Formula, Space group, System, Theory, DOS within ~0.2 eV of EF [states/eV per atom], ⟨vF⟩ [10⁵ m/s]
SrPd, Cmcm, keeping the SrPb lattice, r²SCAN, 0.531, 4.515